tetragonal SrCa2Ag (space group P4mm)
functional: PBEsol
phonon-limited resistivity at 300 K: 18.6 μΩ cm

trigonal BaLaCd2Sn2 (space group P-3m1)
functional: PBEsol
phonon-limited resistivity at 300 K: 86.0 μΩ cm

trigonal ScHf3N2S2 (space group P3m1)
functional: PBEsol
phonon-limited resistivity at 300 K: 28.1 μΩ cm

AlB2-type zirconium diboride
functional: PBEsol
phonon-limited resistivity at 300 K: 4.8 μΩ cm
expt.: resistivity = 9.2 μΩ cm (AlB2 type, 293 K)

orthorhombic ZrVW (space group Imma)
functional: r²SCAN
phonon-limited resistivity at 300 K: 35.0 μΩ cm

trigonal Ta2W3C2N3 (space group P3m1)
functional: r²SCAN
phonon-limited resistivity at 300 K: 34.7 μΩ cm

TiIrAl5 (space group P4/mmm)
functional: PBEsol
phonon-limited resistivity at 300 K: 20.9 μΩ cm

cubic VMo (space group Fd-3m)
functional: PBEsol
phonon-limited resistivity at 300 K: 6.2 μΩ cm

rhombohedral SrRh2Zn (space group R-3m)
functional: PBEsol
phonon-limited resistivity at 300 K: 42.4 μΩ cm

tetragonal PtAu (space group P4/mmm), m/n superlattice, m = 3, n = 3
functional: PBEsol
phonon-limited resistivity at 300 K: 16.1 μΩ cm
expt.: Au0.5Pt0.5 (alloy): resistivity = 43.5 μΩ cm (quenched single-phase solid solution, approximate maximum near 50% Au)

tetragonal LaGa3Al (space group I4mm)
functional: r²SCAN
phonon-limited resistivity at 300 K: 27.1 μΩ cm

Ni3In2Sn (space group P6/mmm)
functional: PBEsol
phonon-limited resistivity at 300 K: 9.2 μΩ cm